DFT results

tetragonal MnCsAs (P4/nmm)
functional: rVV10
remark: not the ground state
mean atomic volume: 31.5 Å^3/atom